[ωB97M-V//ωB97X-D3(BJ)] the gas-phase dissociation InCl2(OSiH3)⁺ → InCl2 + SiH3O⁺ (rearranged) (remark: not checked against measurements; the ion is at best metastable): dissociation energy at 0 K = -0.25 eV
[rev-vdW-DF2] tetragonal Mo3 P1 (I-42m, no. 121) (remark: not checked against measurements): heat of formation at 298 K from solid molybdenum and black phosphorus, with harmonic phonons = -0.352 eV per atom
[LC-ωPBE-D3(BJ)/SMD//B3LYP-D4] reaction in which OH⁻ cleaves the B–F bond of [B(OH)F2-F]⁻ dissolved in water, 3 additional explicit water molecules, 1 M etchant, dissociative pathway (remark: this method missed its lab check; the change with temperature is unreliable; continuum solvation is poor at so high a charge): log10 of the per-bond transition state theory rate in s⁻¹ at 80 °C in 1 M etchant = -2.4
[r2SCAN+rVV10] LiF surface with (100) orientation, ligand transfer F* + AlCl(CH3)2 → CH3* + AlFCl(CH3), which hands CH3 to a top Li atom (originally bonded to 5 F), surface area of 1.18 nm² per cell (remark: not checked against measurements): E_ads of the reactant prior to reaction (more negative = stronger binding) = -1.45 eV, energy of the separated products relative to the separated reactants = 1.64 eV, energy of the adsorbed products relative to the separated reactants, before desorption = -0.03 eV, product desorption energy = 1.67 eV